Computed values

Al3AuLa2Pd4 (P-4m2), neutral Au(Al) (5-fold site), 40-atom host supercell
functional: r2SCAN+SOC
near-Fermi-level density of states (DOS, window half-width ≈ 0.4 eV): 0.559 states/eV per atom

PdV2 (Fd-3m), neutral N(i), Pd-rich environment, 24 atoms per supercell
functional: r2SCAN+D3(BJ)+SOC
formation energy: 0.2 eV